Computed values

Formula & Symmetry & Theory & Bulk resistivity × MFP, c direction [10⁻¹⁶ Ω m²] \\
\hline
Ti2Al3 & R-3m & PBEsol & 14.66 \\
LaRu$_{2}$As$_{2}$ & I4/mmm, No. 139 & PBE & 8.731 \\